Calculated properties

Crystal & Symmetry & Case & Method & Remark & ⁶⁹Ga A-tensor eigenvalue of least magnitude [MHz] & Middle principal value of A(⁶⁹Ga) by magnitude [MHz] & Largest-magnitude principal value of the ⁶⁹Ga hyperfine tensor [MHz] \\
\hline
wurtzite GaN & P63mc & interstitial Ni, charge +1, spin 1/2, about Cs symmetry, nucleus: Ga with 4 N at 1.90 to 2.04 Å and 1 Ni at 2.38 Å, 2.38 Å from the atom with the most spin & HSE & the isotropic part lacks core polarization & -7.95 & -17.4 & -18.4 \\